Calculated properties

orthorhombic Pb2TiRuO6 in Pmm2 / PBEsol+U / density of states within about 0.2 eV of the Fermi level 0.383 states/eV per atom / spin polarisation near the Fermi level 21.40 % / largest spin moment on one atom 0.547 μB
CdI2-type platinum diselenide, at 2 GPa / DFT-LDA / density of states within about 0.2 eV of the Fermi level 0.255 states/eV per atom
orthorhombic CdSnHg2Se4 in Pmmm, -1.5% biaxial strain in the (001) plane / vdW-DF-cx (remark: doubtful: the k-mesh, or the interpolation on it, may be too coarse) / density of states within about 0.2 eV of the Fermi level 0.185 states/eV per atom
hexagonal TiMoN2 in P63/mmc, -1% biaxial strain in the (0001) plane / DFT-LDA / density of states within about 0.2 eV of the Fermi level 0.360 states/eV per atom / energy relative to the unstrained cell 4.545 meV/atom / mean in-plane stress, positive in tension -7.791 GPa
tetragonal La2RuAlO6 in P4/mmm, at 8 GPa / AM05 / density of states within about 0.2 eV of the Fermi level 0.271 states/eV per atom
trigonal Ni2CoInBi in P3m1 / WC / density of states within about 0.2 eV of the Fermi level 1.305 states/eV per atom / spin polarisation near the Fermi level -63.51 % / largest spin moment on one atom 1.423 μB
KLaIrO4 in I4mm / BLYP / density of states within about 0.2 eV of the Fermi level 0.551 states/eV per atom
tetragonal CuCrTe2 in P-4m2 / r2SCAN+rVV10 / density of states within about 0.2 eV of the Fermi level 0.450 states/eV per atom / spin polarisation near the Fermi level 99.20 % / largest spin moment on one atom 3.491 μB
tetragonal RuCu2Co2 in I4/mmm / r2SCAN+rVV10 / density of states within about 0.2 eV of the Fermi level 0.776 states/eV per atom / spin polarisation near the Fermi level -32.27 % / largest spin moment on one atom 1.809 μB
delta-hafnium nitride / DFT (PBE) / density of states within about 0.2 eV of the Fermi level 0.308 states/eV per atom / mean Fermi velocity 10.70 10⁵ m/s
BaNi2GeAs in C2/m, -1% uniaxial strain along [010] / DFT (PBEsol) / density of states within about 0.2 eV of the Fermi level 0.652 states/eV per atom / energy relative to the unstrained cell 0.748 meV/atom / uniaxial stress, positive in tension -1.105 GPa
tetragonal SrHfZn2 in P4/mmm, -2% uniaxial strain along [001] / DFT (PBE) / density of states within about 0.2 eV of the Fermi level 0.647 states/eV per atom / energy relative to the unstrained cell 1.709 meV/atom / uniaxial stress, positive in tension -1.074 GPa